Simulation summary

| crystal | theory | remark | average number of nearest neighbors per atom |
|---|---|---|---|
| amorphous Sb20Se80 | a learned potential | the network and its density may be an artifact of the potential | 2.261 |